Ca<sub>4</sub>SiGe<sub>3</sub> in Cm; BEEF-vdW; electronic DOS in a window of about ±0.2 eV centered on the Fermi energy 0.429 states/eV per atom
CTi2 in P-3m1; MS0; electronic DOS in a window of about ±0.2 eV centered on the Fermi energy 0.725 states/eV per atom; average Fermi velocity 2.737 10⁵ m/s
TaPd<sub>2</sub>In in P4/mmm, in the ZrPd<sub>2</sub>In lattice; GGA-PBEsol; electronic DOS in a window of about ±0.2 eV centered on the Fermi energy 0.799 states/eV per atom; average Fermi velocity 2.963 10⁵ m/s; second-order elastic constant C<sub>11</sub> 126.9 GPa; second-order elastic constant C<sub>12</sub> 140.4 GPa; second-order elastic constant C<sub>13</sub> 91.12 GPa; second-order elastic constant C<sub>33</sub> 135.0 GPa
SnPo in F-43m; r²SCAN+SOC; electronic DOS in a window of about ±0.2 eV centered on the Fermi energy 0.346 states/eV per atom; average Fermi velocity 5.134 10⁵ m/s
Sr<sub>4</sub>Se<sub>3</sub> in R-3m, in the Ca<sub>4</sub>Se<sub>3</sub> lattice; r²SCAN+D3(BJ); electronic DOS in a window of about ±0.2 eV centered on the Fermi energy 0.247 states/eV per atom
CaCdSn in P6<sub>3</sub>/mmc; GGA-PBEsol; electronic DOS in a window of about ±0.2 eV centered on the Fermi energy 0.266 states/eV per atom
NbMoN2 in P-3m1; LAK; electronic DOS in a window of about ±0.2 eV centered on the Fermi energy 0.401 states/eV per atom; average Fermi velocity 5.936 10⁵ m/s
La<sub>2</sub>Al<sub>2</sub>Ge in Cmcm; GGA-PBEsol; electronic DOS in a window of about ±0.2 eV centered on the Fermi energy 0.746 states/eV per atom
WMn<sub>2</sub>Ni in P4/mmm; DFT-LDA; electronic DOS in a window of about ±0.2 eV centered on the Fermi energy 1.087 states/eV per atom; average Fermi velocity 2.977 10⁵ m/s; spin polarization near the Fermi level 5.39 %; maximum local spin moment 0.392 μ_B
LaZr in Pm-3m, in the LaIn lattice; GGA-PBEsol; electronic DOS in a window of about ±0.2 eV centered on the Fermi energy 1.629 states/eV per atom; average Fermi velocity 2.821 10⁵ m/s
PbCdSnTe<sub>3</sub> in P3m1; vdW-DF3-opt2; electronic DOS in a window of about ±0.2 eV centered on the Fermi energy 0.103 states/eV per atom
Cr<sub>4</sub>N in Pm-3m; GGA-PBEsol; electronic DOS in a window of about ±0.2 eV centered on the Fermi energy 1.261 states/eV per atom; Voigt–Reuss–Hill shear modulus 117.9 GPa; E<sub>VRH</sub> 312.4 GPa; second-order elastic constant C<sub>11</sub> 580.8 GPa; second-order elastic constant C<sub>12</sub> 155.7 GPa; second-order elastic constant C<sub>44</sub> 77.73 GPa
CoGe2 in P42/mnm, +3% biaxial strain in the (001) plane; mBEEF; electronic DOS in a window of about ±0.2 eV centered on the Fermi energy 0.554 states/eV per atom
PtPdGe<sub>2</sub> in Pmn2<sub>1</sub>, (001) biaxial strain, ε = -0.75%; r²SCAN; electronic DOS in a window of about ±0.2 eV centered on the Fermi energy 0.253 states/eV per atom; strain energy per atom 1.309 meV/atom; direction-averaged in-plane stress σ<sub>ip</sub> (positive for tension) -1.638 GPa
SrTlO3 in Pm-3m, on the lattice of BaTlO3; rMGGAC; electronic DOS in a window of about ±0.2 eV centered on the Fermi energy 0.361 states/eV per atom
Pt<sub>2</sub>PdTeSe<sub>5</sub> in Cm; HSEsol (remark: doubtful); electronic DOS in a window of about ±0.2 eV centered on the Fermi energy 0.155 states/eV per atom
Sr<sub>2</sub>RuPdZn in Imm2; vdW-DF2; electronic DOS in a window of about ±0.2 eV centered on the Fermi energy 0.589 states/eV per atom
TiNiGe in P-62m, pressurized to 10 GPa; r²SCAN; electronic DOS in a window of about ±0.2 eV centered on the Fermi energy 0.573 states/eV per atom
W3NbAl2N2 in P3m1, on the lattice of Ti3NbAl2N2; DFT-LDA; electronic DOS in a window of about ±0.2 eV centered on the Fermi energy 0.809 states/eV per atom
LaRh<sub>2</sub>P in Cmmm; HSE; electronic DOS in a window of about ±0.2 eV centered on the Fermi energy 0.281 states/eV per atom
CuSbSe in Pmn2<sub>1</sub>; DFT-LDA; electronic DOS in a window of about ±0.2 eV centered on the Fermi energy 0.342 states/eV per atom
Ba<sub>2</sub>IrCuO<sub>6</sub> in I4/m, (100) biaxial strain, ε = +2%; GGA-PBEsol (remark: doubtful: a missing or small moment may come from starting with too little spin, or none); electronic DOS in a window of about ±0.2 eV centered on the Fermi energy 1.048 states/eV per atom; maximum local spin moment 0.000 μ_B; strain energy per atom 6.037 meV/atom
SrCo<sub>4</sub>P<sub>3</sub> in P4/mmm, in the SrRh<sub>4</sub>P<sub>3</sub> lattice; HSE; electronic DOS in a window of about ±0.2 eV centered on the Fermi energy 0.283 states/eV per atom
Rh<sub>5</sub>PtNi<sub>4</sub> in P3m1, uniaxially strained by -2.4% along [0001]; HSE12 (remark: doubtful: the cells may be in different spin or electronic states, so their differences needn't come from the stated change); electronic DOS in a window of about ±0.2 eV centered on the Fermi energy 0.293 states/eV per atom; spin polarization near the Fermi level -10.18 %; maximum local spin moment 1.536 μ_B
Nb<sub>6</sub>AlSnC<sub>2</sub> in Fm-3m; GGA-PBEsol; electronic DOS in a window of about ±0.2 eV centered on the Fermi energy 1.459 states/eV per atom
Ti<sub>5</sub>In<sub>2</sub> in C2/m, uniaxially strained by -3% along [001]; r²SCAN; electronic DOS in a window of about ±0.2 eV centered on the Fermi energy 0.921 states/eV per atom; strain energy per atom 5.776 meV/atom; uniaxial tensile stress (negative in compression) -3.065 GPa
Pd<sub>2</sub>Se in P6<sub>3</sub>/mmc, in the Pd<sub>2</sub>Te lattice; optB88-vdW; electronic DOS in a window of about ±0.2 eV centered on the Fermi energy 0.732 states/eV per atom
TiCo5As in P4/mmm; GGA-PBEsol; electronic DOS in a window of about ±0.2 eV centered on the Fermi energy 1.331 states/eV per atom; spin polarization near the Fermi level -58.20 %; maximum local spin moment 0.997 μ_B
U<sub>2</sub>Ir<sub>2</sub>Ga in P4/mbm; PBEsol+SOC; electronic DOS in a window of about ±0.2 eV centered on the Fermi energy 2.101 states/eV per atom; maximum local spin moment 0.286 μ_B; maximum absolute local orbital moment 0.482 μ_B
Ag3In in I4/mmm; DFT-LDA; electronic DOS in a window of about ±0.2 eV centered on the Fermi energy 0.298 states/eV per atom; average Fermi velocity 12.53 10⁵ m/s
HgSbAs in R3m; r²SCAN+D3(BJ); electronic DOS in a window of about ±0.2 eV centered on the Fermi energy 0.167 states/eV per atom; average Fermi velocity 5.962 10⁵ m/s
Hf3Mn2Ag in P4/mmm; rev-vdW-DF2; electronic DOS in a window of about ±0.2 eV centered on the Fermi energy 0.760 states/eV per atom